First-principles data

bare Ru(0001) versus methylated amorphous SiO2 (a model of SiOCH), with 2.8 Si-CH3 and 1.4 OH per nm², initial uptake of (2,4-dimethylpentadienyl)(ethylcyclopentadienyl)ruthenium after the inhibitor bis(dimethylamino)dimethylsilane (100 Pa; a layer with a one-molecule gap in each cell wherever it stays, which leaves SiOCH with none), precursor at 10 Pa by transition-state theory on optB88-vdW//r²SCAN+rVV10 (no better than guessing on published processes) (remark: r2SCAN+rVV10 missed its lab check on sticking probabilities; first steps on ideal surfaces, not a film's selectivity; one patch of a glass that a learned potential made; the limits are for a further step that takes 1 s or no time; the slab may have a lower form; this approach missed its lab check on selectivity; uptake on Ru(0001) may be too high; uptake on SiOCH may be too low) => lower estimate of log10 of the relative uptake rate, Ru(0001) vs. SiOCH, at T = 150 °C 7.4, upper limit of the common logarithm of the uptake rate on Ru(0001) divided by that on SiOCH, 150 °C 8.9